{"compound": "initially clean Cu(110) surface with H at a coverage of 1.4 × 10¹⁴ cm⁻²", "system": "recoil ejection of CuH from the surface, collective kick of the CuH unit (shared ligands in) along the surface normal, outward, 7 Cu–Cu and 2 H–Cu bonds to the surface, Cu at −0.51 Å relative to the highest atom, 0.72 nm² cell, 0 K, one 4.787 eV trajectory", "method": "r2SCAN molecular dynamics", "kinetic energy of the CuH along the normal (at 151.06 fs) [eV]": 0.52, "kinetic energy of the CuH along the normal (at 195.06 fs) [eV]": 0.33}